Calculated properties

Task: estimate the r2SCAN with the RPA's correction result for a neutral Al monovacancy (V_Al) in Al1 C2 Cr3 in P-6m2, hexagonal.
Answer: RPA-corrected aluminum vacancy formation energy 3.00 eV